Calculated properties

Q: What does rev-vdW-DF2 give for a 5-atom Re cluster on monolayer WS2 (lowest form found, unreacted with the surface) (remark: the same calculation in r2SCAN+rVV10 missed its lab check; rests on an intact structure that is metastable against reacting with the surface)?
A: The splitting energy into 3-atom + 2-atom adsorbed clusters is 5.34 eV.